Computed values

## InGaTe5 (space group I-4)
MS2 results
remark: doubtful: it includes the strain energy of another functional's geometry
mixing energy relative to Ga2Te5 and In2Te5 in the I4/m structure: 4.921 meV/atom